alpha-quartz SiO<sub>2</sub> (P3<sub>2</sub>21), nearest-neighbor Hf<sub>Si</sub>–S<sub>O</sub> pair, charge +1, spin 1/2, about C1 symmetry, nucleus: O with 2 Si at 1.60 to 1.62 Å, 3.05 Å from the atom with the most spin, the lower in isotropic coupling's size of 2 such / HSE06 / isotropic ¹⁷O hyperfine coupling a: -2.21 MHz / axial ¹⁷O hyperfine coupling b (A∥ = a + 2b): -4.09 MHz / quadrupole coupling eQVzz/h of ¹⁷O: -5.32 MHz / field-gradient asymmetry η: 0.30 / net spin on the atom (in its Voronoi cell): 0.023 electrons / net p spin on the atom (in its PAW sphere): 0.019 electrons
a-HfO<sub>2</sub> terminated by OH at an areal density of 6.7 nm⁻², band of the Mo-O stretch of O bonded to Mo (one mode per cell) at the reacting site after the step O-H* + MoO2Cl2 → O-MoO2Cl* + HCl, 1.2 nm² cell / PBEsol (remark: not checked against measurements; one small patch, and a learned potential made the glass; the product may have lower forms) / infrared intensity (per cell, field normal to the surface): 87 km/mol